{"compound": "AgCuS6", "space_group": "P-1, No. 2", "system": "neutral S vacancy defect (next to 2 Cu and 1 S), 32-atom simulation cell, with respect to the elemental phases", "method": "HSE06+D3(BJ)", "remark": "doubtful: it includes the strain energy of another functional's geometry", "defect formation enthalpy ΔHf [eV]": 0.9}
{"compound": "Au2HfPd", "space_group": "Pmmn, No. 59", "system": "neutral antisite Hf on the Au sublattice, 32-atom simulation cell, with respect to the elemental phases", "method": "DFT (PBEsol)", "defect formation enthalpy ΔHf [eV]": 0.8}
{"compound": "CuPd9Zr2", "space_group": "P4/mmm, No. 123", "system": "neutral Zr vacancy defect, 24-atom simulation cell, with respect to the elemental phases", "method": "DFT (r2SCAN)", "defect formation enthalpy ΔHf [eV]": 5.1}
{"compound": "AlRu4TaTi2", "space_group": "R3m, No. 160", "system": "neutral Ta vacancy defect, 32-atom simulation cell, with respect to the elemental phases", "method": "PET-OMat-S (machine-learned potential)", "defect formation enthalpy ΔHf [eV]": 3.9}